First-principles data

Crystal; Space group; Theory; Result
CsRbSnI₆; #216; PBE; "modulus of rigidity (Hill average) 3.43 GPa; aggregate Young's modulus Y (VRH) 8.92 GPa; highest Γ-point phonon frequency of the simulation cell 150.9 cm-1; polycrystalline Poisson's ratio ν (Hill average) 0.299"
In2SeS; R3m; PET-MAD-S 1.6+D3(BJ) (machine-learned potential); "modulus of rigidity (Hill average) 16.33 GPa; aggregate Young's modulus Y (VRH) 41.72 GPa; elastic tensor component C11 75.69 GPa; elastic tensor component C12 26.97 GPa; elastic tensor component C13 13.52 GPa; elastic tensor component C33 40.06 GPa"
Li2IrReO6; R-3; MACE-MPA-0 (machine-learned potential); "modulus of rigidity (Hill average) 73.56 GPa; aggregate Young's modulus Y (VRH) 190.1 GPa; elastic tensor component C11 255.1 GPa; elastic tensor component C12 91.84 GPa; elastic tensor component C13 118.7 GPa; elastic tensor component C33 205.6 GPa"
In₂GaSe₂S; #8; MACE-MPA-0+D3(BJ) (machine-learned potential); "modulus of rigidity (Hill average) 18.27 GPa; aggregate Young's modulus Y (VRH) 45.64 GPa"
TaNb2Ru9; P-3m1; MACE-MPA-0 (machine-learned potential); "modulus of rigidity (Hill average) 105.4 GPa; aggregate Young's modulus Y (VRH) 277.7 GPa; elastic tensor component C11 412.0 GPa; elastic tensor component C12 184.4 GPa; elastic tensor component C13 165.6 GPa; elastic tensor component C33 431.3 GPa"
ordered ZnS₀.₆Se₀.₂Te₀.₂; #44; PET-MAD-S 1.6+D3(BJ) (machine-learned potential); "modulus of rigidity (Hill average) 31.52 GPa; aggregate Young's modulus Y (VRH) 81.96 GPa"
Si₆Sn₅Ge; #157; GFN1-xTB (tight binding); "modulus of rigidity (Hill average) 24.46 GPa; aggregate Young's modulus Y (VRH) 65.91 GPa; highest Γ-point phonon frequency of the simulation cell 457.9 cm-1; enthalpy of mixing ΔH_mix from the P6̄m2 end members SiGe and SiSn -75.38 meV atom⁻¹; polycrystalline Poisson's ratio ν (Hill average) 0.347; empirical Vickers hardness estimate 3.694 GPa"
ordered Sn₀.₅Si₀.₅HfO₄; #47; SevenNet-l3i5 (machine-learned potential); "modulus of rigidity (Hill average) 97.04 GPa; aggregate Young's modulus Y (VRH) 254.4 GPa; highest Γ-point phonon frequency of the simulation cell 855.7 cm-1; polycrystalline Poisson's ratio ν (Hill average) 0.311; polycrystalline longitudinal sound velocity 6.858 km/s; polycrystalline shear wave velocity 3.593 km/s"